DFT results

[AM05] Co1 Ni1 Si2 Zr1 in I-4m2, No. 119, -1% uniaxial strain along [001]: atomic volume = 13 A^3/atom